Relaxed structures from a DFT study of the reaction O-SbCl2* + H2O + H2O → O-SbCl(OH)* + HCl + H2O (co-reactant's ligand exchange; following O-H* + SbCl3 → O-SbCl2* + HCl; the grafted Sb is bonded to one O of the surface) on α-cristobalite SiO2(101) with 4.9 single silanols per nm²

They can include metastable forms and reference structures, such as a clean host or a free molecule. Learned potentials proposed many of the starting structures, and made any amorphous part.

A slab (Cl2H19O66SbSi32), relaxed in r2SCAN+rVV10 with the first 40 atoms held:
120
Lattice="12.8567 0 0 -2.0524 12.6918 0 0 0 25" pbc="T T F"
H 7.08 2.814 6
H 3.353 5.987 6
H -0.375 9.16 6
H 8.755 12.333 6
H 1.73 0.184 6.474
H 10.859 3.357 6.474
H 7.132 6.53 6.474
H 3.405 9.703 6.474
O 5.86 1.102 7.332
O 2.133 4.275 7.332
O 11.262 7.448 7.332
O 7.535 10.621 7.332
Si 6.589 2.542 7.355
Si 2.862 5.715 7.355
Si -0.866 8.888 7.355
Si 8.264 12.061 7.355
Si 2.254 0.294 7.843
O 9.266 0.518 7.774
Si 11.383 3.467 7.843
O 5.539 3.691 7.774
Si 7.656 6.64 7.843
O 1.812 6.864 7.774
Si 3.929 9.813 7.843
O 10.942 10.037 7.774
O 0 2.816 7.898
O 9.129 5.989 7.898
O 5.402 9.162 7.898
O 1.675 12.335 7.898
Si 5.232 0.017 8.345
O 2.383 1.84 8.29
Si 1.505 3.19 8.345
O 11.512 5.013 8.29
Si 10.634 6.363 8.345
O 7.785 8.186 8.29
Si 6.907 9.536 8.345
O 4.058 11.358 8.29
O 7.806 2.577 8.414
O 4.078 5.75 8.414
O 0.351 8.923 8.414
O 9.48 12.096 8.414
Si 5.376 4.893 8.849
Si 10.773 11.237 8.847
Si 9.103 1.718 8.855
O 10.408 2.672 8.865
O 6.683 5.843 8.865
Si 1.653 8.067 8.856
O 2.955 9.022 8.863
O -0.776 12.189 8.868
O 5.282 0.667 9.822
O 1.529 3.803 9.838
O 10.653 6.973 9.838
O 6.95 10.194 9.815
O 5.148 4.327 10.342
O 10.524 10.659 10.335
O 8.911 1.139 10.352
O 1.489 7.509 10.364
O 5.642 8.432 11.227
O 1.803 11.645 11.168
Si 4.624 0.375 11.26
O 0.095 2.16 11.313
Si 0.908 3.561 11.302
Si 10.076 6.746 11.325
Si 6.343 9.888 11.271
O 9.327 5.317 11.408
O 3.602 1.564 11.636
O 5.261 11.029 11.645
O -0.092 4.771 11.668
O 9.048 7.939 11.676
Si 5.722 4.476 11.848
Si 11.094 10.83 11.835
Si 9.407 1.301 11.886
O 7.191 3.828 11.933
Si 2.022 7.711 11.886
O -0.289 10.191 11.928
O 10.883 0.665 12.072
O 3.508 7.12 12.074
O 9.53 2.847 12.324
O 5.85 6.024 12.293
O 2.1 9.273 12.294
Si 1.224 10.626 12.291
O -1.64 12.385 12.259
O 5.778 0.351 12.398
Si 12.419 1.061 12.37
O 2.09 3.556 12.407
Si 8.683 4.224 12.422
O 11.292 6.819 12.388
Si 5.059 7.429 12.368
O 7.525 9.964 12.37
O 8.372 0.483 12.827
Si 3.422 2.713 12.765
O 4.714 3.671 12.825
Si -0.271 5.936 12.782
Si 8.809 9.08 12.805
Si 5.048 12.181 12.76
O 1.026 6.887 12.851
O 10.122 10.046 12.873
O 1.258 11.386 13.705
O -0.193 1.738 13.841
O 5.256 8.143 13.82
O 8.663 4.738 13.948
O 3.238 2.022 14.233
O -0.562 5.252 14.235
H 6.141 8.084 14.207
O 8.427 8.44 14.233
O 4.726 11.497 14.208
H -0.406 4.306 14.318
H 9.024 5.577 14.251
H 4.933 10.56 14.317
H 2.328 1.91 14.535
H -1.219 9.556 14.5
H 12.618 1.153 14.605
H 9.049 7.81 14.666
O -0.81 8.842 15.002
H 10.827 6.11 15.143
Sb 2.022 12.12 15.319
O 10.248 6.842 15.414
H 10.882 7.591 15.445
H -0.101 9.246 15.518
Cl -0.197 12.517 16.179
Cl 2.233 9.963 16.308

A slab (Cl2H19O66SbSi32), relaxed in r2SCAN+rVV10 with the first 40 atoms held:
120
Lattice="12.8567 0 0 -2.0524 12.6918 0 0 0 25" pbc="T T F"
H 7.08 2.814 6
H 3.353 5.987 6
H -0.375 9.16 6
H 8.755 12.333 6
H 1.73 0.184 6.474
H 10.859 3.357 6.474
H 7.132 6.53 6.474
H 3.405 9.703 6.474
O 5.86 1.102 7.332
O 2.133 4.275 7.332
O 11.262 7.448 7.332
O 7.535 10.621 7.332
Si 6.589 2.542 7.355
Si 2.862 5.715 7.355
Si -0.866 8.888 7.355
Si 8.264 12.061 7.355
Si 2.254 0.294 7.843
O 9.266 0.518 7.774
Si 11.383 3.467 7.843
O 5.539 3.691 7.774
Si 7.656 6.64 7.843
O 1.812 6.864 7.774
Si 3.929 9.813 7.843
O 10.942 10.037 7.774
O 0 2.816 7.898
O 9.129 5.989 7.898
O 5.402 9.162 7.898
O 1.675 12.335 7.898
Si 5.232 0.017 8.345
O 2.383 1.84 8.29
Si 1.505 3.19 8.345
O 11.512 5.013 8.29
Si 10.634 6.363 8.345
O 7.785 8.186 8.29
Si 6.907 9.536 8.345
O 4.058 11.358 8.29
O 7.806 2.577 8.414
O 4.078 5.75 8.414
O 0.351 8.923 8.414
O 9.48 12.096 8.414
Si 10.773 11.236 8.844
Si 9.106 1.718 8.854
O 10.409 2.673 8.865
Si 5.381 4.894 8.856
O 6.681 5.85 8.863
Si 1.651 8.067 8.854
O 2.954 9.022 8.862
O -0.777 12.188 8.868
O 5.274 0.661 9.825
O 1.476 3.8 9.843
O 10.672 7.02 9.811
O 6.945 10.188 9.818
O 10.52 10.632 10.322
O 8.918 1.136 10.35
O 5.214 4.337 10.365
O 1.473 7.51 10.359
O 9.316 5.286 11.228
O 5.547 8.477 11.221
O 1.75 11.69 11.197
Si 4.602 0.404 11.265
Si 0.874 3.59 11.329
Si 10.041 6.735 11.26
Si 6.304 9.906 11.263
O 0.099 2.166 11.382
O 3.61 1.621 11.625
O 8.963 7.896 11.596
O 5.261 11.083 11.625
O -0.133 4.792 11.708
Si 11.073 10.795 11.827
Si 9.415 1.311 11.883
Si 5.726 4.531 11.894
Si 1.968 7.733 11.888
O -0.308 10.167 11.949
O 10.879 0.665 12.102
O 7.209 3.943 12.111
O 3.443 7.118 12.107
O -1.669 12.346 12.247
O 9.551 2.867 12.285
O 5.809 6.089 12.311
O 2.095 9.301 12.267
Si 1.197 10.64 12.306
O 5.757 0.374 12.405
Si 12.423 1.04 12.411
O 2.099 3.624 12.385
Si 8.764 4.273 12.374
O 11.207 6.823 12.365
Si 4.987 7.475 12.373
O 7.481 9.936 12.375
Si 8.763 9.022 12.738
O 8.354 0.532 12.83
Si 3.408 2.761 12.76
O 4.709 3.71 12.846
Si -0.342 5.962 12.819
O 10.081 9.98 12.833
Si 5.04 12.218 12.755
O 0.934 6.963 12.853
O 1.235 11.366 13.738
O 8.998 4.97 13.828
O 5.184 8.211 13.817
O -0.153 1.638 13.897
O 3.181 2.049 14.213
H 9.897 4.908 14.186
H 6.066 8.142 14.208
O 8.421 8.33 14.167
O 4.739 11.514 14.197
O -0.638 5.315 14.259
H 8.775 7.45 14.339
H 4.889 10.562 14.274
H 2.259 2.005 14.496
H 11.108 9.573 14.565
H 12.625 1.047 14.651
H -0.424 5.917 15.029
Sb 2.051 12.136 15.31
O -1.306 9.403 15.405
H -0.904 10.242 15.664
H -0.499 7.932 15.863
O -0.068 7.085 16.11
H 0.871 7.29 16.138
Cl 2.396 10.016 16.323
Cl -0.139 12.468 16.281

A slab (Cl2H19O66SbSi32), relaxed in r2SCAN+rVV10 with the first 40 atoms held:
120
Lattice="12.8567 0 0 -2.0524 12.6918 0 0 0 25" pbc="T T F"
H 7.08 2.814 6
H 3.353 5.987 6
H -0.375 9.16 6
H 8.755 12.333 6
H 1.73 0.184 6.474
H 10.859 3.357 6.474
H 7.132 6.53 6.474
H 3.405 9.703 6.474
O 5.86 1.102 7.332
O 2.133 4.275 7.332
O 11.262 7.448 7.332
O 7.535 10.621 7.332
Si 6.589 2.542 7.355
Si 2.862 5.715 7.355
Si -0.866 8.888 7.355
Si 8.264 12.061 7.355
Si 2.254 0.294 7.843
O 9.266 0.518 7.774
Si 11.383 3.467 7.843
O 5.539 3.691 7.774
Si 7.656 6.64 7.843
O 1.812 6.864 7.774
Si 3.929 9.813 7.843
O 10.942 10.037 7.774
O 0 2.816 7.898
O 9.129 5.989 7.898
O 5.402 9.162 7.898
O 1.675 12.335 7.898
Si 5.232 0.017 8.345
O 2.383 1.84 8.29
Si 1.505 3.19 8.345
O 11.512 5.013 8.29
Si 10.634 6.363 8.345
O 7.785 8.186 8.29
Si 6.907 9.536 8.345
O 4.058 11.358 8.29
O 7.806 2.577 8.414
O 4.078 5.75 8.414
O 0.351 8.923 8.414
O 9.48 12.096 8.414
Si 9.105 1.722 8.84
O 10.409 2.673 8.865
Si 5.38 4.891 8.85
O 6.678 5.852 8.863
Si 1.648 8.065 8.853
O 2.956 9.016 8.865
Si 10.777 11.236 8.852
O -0.775 12.19 8.866
O 5.253 0.642 9.837
O 1.551 3.814 9.832
O 10.678 7.014 9.819
O 6.912 10.164 9.835
O 8.892 1.138 10.328
O 5.215 4.292 10.34
O 10.549 10.657 10.341
O 1.44 7.499 10.352
O 0.146 2.115 11.249
O 9.263 5.309 11.206
O 1.825 11.61 11.232
Si 4.622 0.355 11.298
Si 0.93 3.532 11.291
Si 10.034 6.731 11.265
O 5.528 8.489 11.304
Si 6.306 9.908 11.305
O -0.109 4.719 11.643
O 9.001 7.913 11.633
O 3.596 1.535 11.693
O 5.289 11.1 11.703
Si 9.47 1.344 11.82
Si 5.731 4.479 11.864
Si 1.949 7.657 11.88
Si 11.097 10.809 11.858
O 10.918 0.661 11.967
O 3.428 7.026 12.044
O -0.288 10.165 11.971
O 7.213 3.877 12.082
O 9.623 2.901 12.21
O 5.834 6.048 12.24
Si 12.445 1.05 12.332
Si 8.757 4.261 12.337
O 2.076 9.205 12.329
Si 1.227 10.586 12.344
O -1.626 12.364 12.279
O 5.807 0.37 12.406
O 2.094 3.537 12.409
O 11.201 6.732 12.384
Si 4.961 7.394 12.356
O 7.493 9.933 12.399
O 8.436 0.603 12.82
Si 3.428 2.701 12.816
O 4.704 3.693 12.821
Si -0.346 5.862 12.764
O 0.936 6.842 12.841
Si 8.795 9.047 12.771
O 10.083 10.019 12.842
Si 5.118 12.298 12.772
O -0.268 1.756 13.791
O 8.97 4.927 13.809
O 1.369 11.351 13.75
O 5.045 7.993 13.875
H 9.877 4.899 14.148
O -0.715 5.167 14.192
H 5.93 8.115 14.241
O 8.428 8.355 14.197
O 3.32 2.113 14.315
O 4.998 11.696 14.299
H -0.297 4.321 14.385
H 8.817 7.495 14.386
H 0.007 1.174 14.515
H 2.575 1.55 14.555
H 3.601 8.974 14.828
H 5.716 11.959 14.88
H 4.042 10.43 14.996
O 3.425 9.763 15.368
Cl 0.127 9.077 15.577
Sb 1.286 11.131 15.686
Cl -0.8 12.494 15.802
H 2.991 9.401 17.318
O 2.36 9.688 17.992
H 1.811 8.917 18.163

A slab (Cl2H19O66SbSi32), relaxed in r2SCAN+rVV10 with the first 40 atoms held:
120
Lattice="12.8567 0 0 -2.0524 12.6918 0 0 0 25" pbc="T T F"
H 7.08 2.814 6
H 3.353 5.987 6
H -0.375 9.16 6
H 8.755 12.333 6
H 1.73 0.184 6.474
H 10.859 3.357 6.474
H 7.132 6.53 6.474
H 3.405 9.703 6.474
O 5.86 1.102 7.332
O 2.133 4.275 7.332
O 11.262 7.448 7.332
O 7.535 10.621 7.332
Si 6.589 2.542 7.355
Si 2.862 5.715 7.355
Si -0.866 8.888 7.355
Si 8.264 12.061 7.355
Si 2.254 0.294 7.843
O 9.266 0.518 7.774
Si 11.383 3.467 7.843
O 5.539 3.691 7.774
Si 7.656 6.64 7.843
O 1.812 6.864 7.774
Si 3.929 9.813 7.843
O 10.942 10.037 7.774
O 0 2.816 7.898
O 9.129 5.989 7.898
O 5.402 9.162 7.898
O 1.675 12.335 7.898
Si 5.232 0.017 8.345
O 2.383 1.84 8.29
Si 1.505 3.19 8.345
O 11.512 5.013 8.29
Si 10.634 6.363 8.345
O 7.785 8.186 8.29
Si 6.907 9.536 8.345
O 4.058 11.358 8.29
O 7.806 2.577 8.414
O 4.078 5.75 8.414
O 0.351 8.923 8.414
O 9.48 12.096 8.414
Si 10.778 11.238 8.846
Si 9.106 1.72 8.852
O 10.409 2.674 8.864
Si 5.379 4.892 8.851
O 6.679 5.851 8.864
Si 1.645 8.064 8.851
O 2.954 9.014 8.866
O -0.775 12.194 8.866
O 5.277 0.656 9.827
O 1.534 3.806 9.836
O 10.669 7.022 9.817
O 6.91 10.148 9.842
O 5.211 4.306 10.346
O 1.401 7.493 10.339
O 10.563 10.649 10.332
O 8.927 1.146 10.351
O 9.298 5.3 11.214
O 1.847 11.639 11.238
Si 4.64 0.384 11.281
O 0.119 2.153 11.316
Si 0.912 3.563 11.3
Si 10.042 6.735 11.269
Si 6.323 9.927 11.327
O 5.541 8.517 11.392
O 3.601 1.571 11.636
O -0.102 4.764 11.652
O 8.993 7.9 11.658
O 5.323 11.135 11.706
Si 1.968 7.656 11.847
Si -1.721 10.815 11.835
Si 9.455 1.338 11.871
Si 5.734 4.506 11.867
O 3.428 6.978 11.924
O -0.247 10.179 11.946
O 10.915 0.675 12.065
O 7.216 3.903 12.071
O -1.604 12.373 12.249
O 9.605 2.899 12.259
O 5.817 6.062 12.271
O 2.125 9.21 12.263
Si 1.272 10.58 12.328
O 5.795 0.417 12.415
Si 12.457 1.046 12.374
O 2.094 3.575 12.406
Si 8.758 4.271 12.35
O 11.215 6.772 12.379
Si 4.916 7.401 12.391
O 7.539 9.959 12.398
Si 3.428 2.728 12.758
O 4.717 3.689 12.821
Si -0.332 5.913 12.771
O 0.956 6.883 12.849
Si 8.838 9.068 12.765
O 10.131 10.03 12.826
Si 5.083 12.291 12.818
O 8.407 0.598 12.85
O 8.944 4.974 13.81
O 1.348 11.255 13.782
O -0.147 1.691 13.854
O 4.854 7.919 13.916
O 3.258 2.052 14.233
H 9.839 4.945 14.176
O -0.713 5.238 14.204
O 8.582 8.43 14.244
H 5.431 8.643 14.25
H 8.646 7.472 14.333
O 4.763 11.687 14.285
H 2.354 1.891 14.531
H -0.215 4.465 14.485
H -0.038 1.068 14.582
H 5.388 11.046 14.695
H 7.176 9.382 15.163
O 6.274 9.715 15.301
Sb 2.021 12.16 15.344
H 4.506 7.668 15.989
H 5.875 9.205 16.048
Cl -0.229 12.641 16.101
Cl 2.165 10.153 16.632
O 4.785 8.099 16.81
H 4.018 8.623 17.07

A slab (ClH16O65SbSi32), relaxed in r2SCAN+rVV10 with the first 40 atoms held:
115
Lattice="12.8567 0 0 -2.0524 12.6918 0 0 0 25" pbc="T T F"
H 7.08 2.814 6
H 3.353 5.987 6
H -0.375 9.16 6
H 8.755 12.333 6
H 1.73 0.184 6.474
H 10.859 3.357 6.474
H 7.132 6.53 6.474
H 3.405 9.703 6.474
O 5.86 1.102 7.332
O 2.133 4.275 7.332
O 11.262 7.448 7.332
O 7.535 10.621 7.332
Si 6.589 2.542 7.355
Si 2.862 5.715 7.355
Si -0.866 8.888 7.355
Si 8.264 12.061 7.355
Si 2.254 0.294 7.843
O 9.266 0.518 7.774
Si 11.383 3.467 7.843
O 5.539 3.691 7.774
Si 7.656 6.64 7.843
O 1.812 6.864 7.774
Si 3.929 9.813 7.843
O 10.942 10.037 7.774
O 0 2.816 7.898
O 9.129 5.989 7.898
O 5.402 9.162 7.898
O 1.675 12.335 7.898
Si 5.232 0.017 8.345
O 2.383 1.84 8.29
Si 1.505 3.19 8.345
O 11.512 5.013 8.29
Si 10.634 6.363 8.345
O 7.785 8.186 8.29
Si 6.907 9.536 8.345
O 4.058 11.358 8.29
O 7.806 2.577 8.414
O 4.078 5.75 8.414
O 0.351 8.923 8.414
O 9.48 12.096 8.414
Si 10.775 11.237 8.849
Si 9.108 1.72 8.852
O 10.408 2.677 8.864
Si 5.378 4.892 8.855
O 6.68 5.848 8.863
Si 1.65 8.065 8.854
O 2.953 9.02 8.864
O -0.774 12.187 8.866
O 5.237 0.646 9.836
O 1.527 3.83 9.822
O 10.664 7.007 9.822
O 6.939 10.174 9.825
O 10.526 10.656 10.334
O 8.936 1.147 10.353
O 5.195 4.323 10.356
O 1.465 7.5 10.358
O 9.228 5.317 11.221
O 5.49 8.496 11.23
Si 4.587 0.404 11.294
O 0.123 2.132 11.251
Si 0.878 3.566 11.271
Si 10 6.741 11.261
Si 6.277 9.91 11.264
O 1.761 11.672 11.265
O -0.162 4.758 11.608
O 8.965 7.932 11.604
O 5.256 11.112 11.61
O 3.587 1.609 11.672
Si 9.431 1.35 11.883
Si 5.68 4.523 11.89
Si 1.937 7.689 11.896
Si 11.055 10.826 11.853
O -0.333 10.175 11.976
O 10.901 0.741 12.13
O 7.156 3.917 12.122
O 3.417 7.093 12.134
O 9.532 2.912 12.276
O 5.796 6.089 12.275
O 2.039 9.247 12.316
Si 1.174 10.615 12.349
O -1.651 12.382 12.255
O 5.776 0.411 12.401
Si 12.457 1.086 12.385
O 2.044 3.617 12.384
Si 8.702 4.291 12.368
O 11.159 6.76 12.39
Si 4.963 7.466 12.374
O 7.433 9.931 12.396
Si -0.382 5.889 12.748
Si 5.054 12.256 12.731
O 8.376 0.557 12.823
Si 3.353 2.758 12.803
O 4.644 3.739 12.847
O 0.895 6.879 12.834
Si 8.749 9.056 12.751
O 10.029 10.041 12.831
O 8.922 4.993 13.825
O 5.188 8.168 13.832
O 1.254 11.315 13.794
O -0.168 1.751 13.851
H 0.724 1.675 14.219
O 2.978 2.14 14.241
H 9.822 4.94 14.175
O -0.737 5.183 14.172
H 6.087 8.099 14.182
O 8.395 8.335 14.168
O 4.772 11.558 14.19
H 8.751 7.452 14.314
H 5.166 10.688 14.324
H -0.315 4.34 14.371
H 3.6 1.553 14.721
H 5.583 0.486 15.287
O 4.655 0.425 15.547
Sb 2.059 11.225 15.559
Cl 0.048 11.789 16.628

A slab (ClH16O65SbSi32), relaxed in r2SCAN+rVV10 with the first 40 atoms held:
115
Lattice="12.8567 0 0 -2.0524 12.6918 0 0 0 25" pbc="T T F"
H 7.08 2.814 6
H 3.353 5.987 6
H -0.375 9.16 6
H 8.755 12.333 6
H 1.73 0.184 6.474
H 10.859 3.357 6.474
H 7.132 6.53 6.474
H 3.405 9.703 6.474
O 5.86 1.102 7.332
O 2.133 4.275 7.332
O 11.262 7.448 7.332
O 7.535 10.621 7.332
Si 6.589 2.542 7.355
Si 2.862 5.715 7.355
Si -0.866 8.888 7.355
Si 8.264 12.061 7.355
Si 2.254 0.294 7.843
O 9.266 0.518 7.774
Si 11.383 3.467 7.843
O 5.539 3.691 7.774
Si 7.656 6.64 7.843
O 1.812 6.864 7.774
Si 3.929 9.813 7.843
O 10.942 10.037 7.774
O 0 2.816 7.898
O 9.129 5.989 7.898
O 5.402 9.162 7.898
O 1.675 12.335 7.898
Si 5.232 0.017 8.345
O 2.383 1.84 8.29
Si 1.505 3.19 8.345
O 11.512 5.013 8.29
Si 10.634 6.363 8.345
O 7.785 8.186 8.29
Si 6.907 9.536 8.345
O 4.058 11.358 8.29
O 7.806 2.577 8.414
O 4.078 5.75 8.414
O 0.351 8.923 8.414
O 9.48 12.096 8.414
Si 9.107 1.719 8.855
O 10.408 2.676 8.864
Si 5.378 4.893 8.854
O 6.68 5.849 8.864
Si 1.65 8.066 8.854
O 2.954 9.02 8.864
Si 10.776 11.237 8.851
O -0.774 12.189 8.865
O 5.238 0.643 9.835
O 1.523 3.83 9.822
O 10.659 7.006 9.823
O 6.944 10.177 9.821
O 10.544 10.658 10.34
O 8.929 1.15 10.358
O 5.191 4.33 10.357
O 1.462 7.507 10.359
O 0.083 2.155 11.247
O 9.205 5.334 11.23
O 5.458 8.523 11.221
Si 4.572 0.415 11.288
Si 0.857 3.579 11.265
Si 9.983 6.754 11.26
Si 6.258 9.932 11.252
O 1.721 11.695 11.265
O 3.583 1.639 11.637
O -0.169 4.785 11.593
O 8.957 7.955 11.593
O 5.248 11.149 11.569
Si 9.401 1.359 11.896
Si 5.66 4.544 11.893
Si 1.922 7.706 11.899
Si 11.04 10.849 11.869
O -0.349 10.206 12.047
O 7.133 3.939 12.142
O 10.872 0.756 12.157
O 3.399 7.112 12.15
O 9.503 2.923 12.28
O 5.778 6.114 12.268
O 2.028 9.268 12.309
O -1.676 12.41 12.253
O 5.744 0.408 12.409
Si 12.428 1.111 12.387
O 2.017 3.619 12.386
Si 8.681 4.307 12.378
O 11.14 6.773 12.392
Si 4.947 7.491 12.37
O 7.404 9.94 12.394
Si 1.171 10.64 12.369
Si -0.397 5.905 12.742
Si 8.726 9.073 12.745
Si 5.027 12.256 12.729
O 8.341 0.567 12.831
Si 3.338 2.768 12.783
O 4.612 3.77 12.844
O 0.874 6.903 12.835
O 9.997 10.069 12.832
O -0.177 1.784 13.848
O 8.912 5.01 13.833
O 5.184 8.204 13.823
O 1.32 11.338 13.817
O 4.756 11.465 14.141
H 0.728 1.724 14.187
O 2.972 2.111 14.209
H 9.814 4.956 14.177
O -0.745 5.184 14.16
H 6.087 8.135 14.167
O 8.371 8.341 14.156
H 5.103 10.563 14.179
H -0.346 4.324 14.334
H 8.733 7.46 14.3
H 3.581 1.465 14.628
Sb 2.266 11.144 15.499
O 4.607 0.405 15.56
H 4.479 0.746 16.453
Cl 0.311 11.293 16.848

A slab (ClH16O65SbSi32), relaxed in r2SCAN+rVV10 with the first 40 atoms held:
115
Lattice="12.8567 0 0 -2.0524 12.6918 0 0 0 25" pbc="T T F"
H 7.08 2.814 6
H 3.353 5.987 6
H -0.375 9.16 6
H 8.755 12.333 6
H 1.73 0.184 6.474
H 10.859 3.357 6.474
H 7.132 6.53 6.474
H 3.405 9.703 6.474
O 5.86 1.102 7.332
O 2.133 4.275 7.332
O 11.262 7.448 7.332
O 7.535 10.621 7.332
Si 6.589 2.542 7.355
Si 2.862 5.715 7.355
Si -0.866 8.888 7.355
Si 8.264 12.061 7.355
Si 2.254 0.294 7.843
O 9.266 0.518 7.774
Si 11.383 3.467 7.843
O 5.539 3.691 7.774
Si 7.656 6.64 7.843
O 1.812 6.864 7.774
Si 3.929 9.813 7.843
O 10.942 10.037 7.774
O 0 2.816 7.898
O 9.129 5.989 7.898
O 5.402 9.162 7.898
O 1.675 12.335 7.898
Si 5.232 0.017 8.345
O 2.383 1.84 8.29
Si 1.505 3.19 8.345
O 11.512 5.013 8.29
Si 10.634 6.363 8.345
O 7.785 8.186 8.29
Si 6.907 9.536 8.345
O 4.058 11.358 8.29
O 7.806 2.577 8.414
O 4.078 5.75 8.414
O 0.351 8.923 8.414
O 9.48 12.096 8.414
Si 9.11 1.722 8.848
Si 1.647 8.065 8.849
Si 10.774 11.238 8.849
O 10.409 2.68 8.861
Si 5.378 4.891 8.854
O 6.678 5.849 8.864
O 2.953 9.017 8.868
O -0.772 12.185 8.867
O 5.26 0.62 9.845
O 1.55 3.835 9.82
O 10.688 7.017 9.816
O 6.896 10.157 9.838
O 8.956 1.152 10.346
O 1.429 7.482 10.342
O 10.515 10.667 10.336
O 5.194 4.314 10.352
O 0.193 2.085 11.219
O 9.219 5.336 11.18
Si 10.016 6.742 11.249
Si 4.653 0.368 11.32
Si 0.915 3.533 11.266
O 5.495 8.528 11.347
Si 6.291 9.946 11.32
O 1.814 11.638 11.307
O -0.148 4.697 11.621
O 9 7.939 11.599
O 3.621 1.565 11.667
O 5.305 11.156 11.708
Si 11.072 10.813 11.846
Si 9.468 1.385 11.866
Si 5.701 4.505 11.88
Si 1.925 7.629 11.87
O -0.312 10.154 11.916
O 10.936 0.756 12.099
O 7.182 3.904 12.09
O 3.405 7.019 12.053
O 9.603 2.957 12.225
Si 8.723 4.302 12.331
O 5.804 6.073 12.266
O 2.033 9.178 12.332
Si 1.189 10.566 12.338
O -1.626 12.36 12.282
O 5.806 0.394 12.445
Si 12.49 1.074 12.365
O 2.082 3.582 12.382
O 11.176 6.719 12.378
Si 4.93 7.422 12.381
O 7.497 9.941 12.395
Si -0.38 5.834 12.749
O 8.412 0.661 12.825
Si 3.395 2.722 12.779
O 4.675 3.709 12.843
O 0.903 6.823 12.835
Si 8.787 9.046 12.764
O 10.083 10.017 12.848
Si 5.127 12.309 12.854
O -0.137 1.777 13.819
O 8.924 5.019 13.785
O 1.251 11.18 13.836
O 4.975 8.008 13.91
H 0.765 1.736 14.167
O 3.01 2.083 14.224
H 9.812 4.946 14.162
O -0.729 5.133 14.177
H 8.696 7.372 14.239
O 8.461 8.305 14.172
H -0.401 4.237 14.316
H 5.845 8.22 14.271
O 5.101 11.749 14.347
H 3.554 1.385 14.604
H 4.436 11.111 14.675
H 3.726 9.085 14.809
O 3.418 9.891 15.269
Sb 1.501 10.165 15.494
Cl 1.836 12.143 16.704

A slab (ClH16O65SbSi32), relaxed in r2SCAN+rVV10 with the first 40 atoms held:
115
Lattice="12.8567 0 0 -2.0524 12.6918 0 0 0 25" pbc="T T F"
H 7.08 2.814 6
H 3.353 5.987 6
H -0.375 9.16 6
H 8.755 12.333 6
H 1.73 0.184 6.474
H 10.859 3.357 6.474
H 7.132 6.53 6.474
H 3.405 9.703 6.474
O 5.86 1.102 7.332
O 2.133 4.275 7.332
O 11.262 7.448 7.332
O 7.535 10.621 7.332
Si 6.589 2.542 7.355
Si 2.862 5.715 7.355
Si -0.866 8.888 7.355
Si 8.264 12.061 7.355
Si 2.254 0.294 7.843
O 9.266 0.518 7.774
Si 11.383 3.467 7.843
O 5.539 3.691 7.774
Si 7.656 6.64 7.843
O 1.812 6.864 7.774
Si 3.929 9.813 7.843
O 10.942 10.037 7.774
O 0 2.816 7.898
O 9.129 5.989 7.898
O 5.402 9.162 7.898
O 1.675 12.335 7.898
Si 5.232 0.017 8.345
O 2.383 1.84 8.29
Si 1.505 3.19 8.345
O 11.512 5.013 8.29
Si 10.634 6.363 8.345
O 7.785 8.186 8.29
Si 6.907 9.536 8.345
O 4.058 11.358 8.29
O 7.806 2.577 8.414
O 4.078 5.75 8.414
O 0.351 8.923 8.414
O 9.48 12.096 8.414
Si 10.773 11.236 8.846
Si 9.107 1.718 8.854
O 10.408 2.675 8.863
Si 5.38 4.895 8.851
O 6.681 5.85 8.864
Si 1.651 8.067 8.856
O 2.953 9.021 8.863
O -0.776 12.188 8.867
O 5.252 0.643 9.835
O 1.515 3.803 9.838
O 10.668 7.013 9.819
O 6.934 10.19 9.817
O 10.513 10.639 10.321
O 8.932 1.142 10.354
O 5.205 4.33 10.355
O 1.472 7.508 10.363
O 9.264 5.311 11.227
O 5.491 8.517 11.219
Si 4.606 0.405 11.293
O 0.08 2.167 11.332
Si 0.87 3.578 11.295
Si 10.008 6.748 11.261
Si 6.274 9.934 11.26
O 1.744 11.697 11.276
O 3.612 1.633 11.643
O -0.134 4.795 11.63
O 8.96 7.926 11.605
O 5.253 11.131 11.614
Si 11.057 10.803 11.833
Si 9.422 1.334 11.888
Si 5.711 4.553 11.878
Si 1.951 7.722 11.899
O -0.33 10.156 11.935
O 10.888 0.704 12.127
O 7.18 3.937 12.115
O 3.427 7.112 12.133
O -1.651 12.362 12.227
O 9.549 2.899 12.271
O 5.813 6.117 12.261
O 2.056 9.283 12.298
O 5.766 0.406 12.422
Si 12.442 1.052 12.404
O 2.056 3.617 12.4
Si 8.731 4.285 12.37
O 11.17 6.792 12.387
Si 4.973 7.491 12.368
O 7.443 9.944 12.378
Si 1.16 10.628 12.351
Si 8.744 9.06 12.744
O 8.358 0.569 12.834
Si 3.398 2.789 12.753
O 4.67 3.771 12.836
Si -0.367 5.936 12.758
O 0.91 6.919 12.845
O 10.038 10.029 12.826
Si 5.048 12.245 12.775
O 8.95 4.978 13.829
O 5.193 8.197 13.822
O 1.168 11.286 13.81
O -0.107 1.643 13.889
O 3.186 2.109 14.228
H 9.852 4.94 14.175
O -0.739 5.243 14.186
H 6.096 8.167 14.168
O 8.377 8.355 14.165
O 4.81 11.534 14.214
H 8.756 7.487 14.344
H 4.916 10.576 14.256
H 0.376 1.048 14.494
H -0.248 4.462 14.454
H 2.277 2.113 14.552
Sb 1.538 12.316 15.402
O 1.705 0.267 15.567
H -0.821 12.346 16.144
Cl 1.057 10.507 16.879
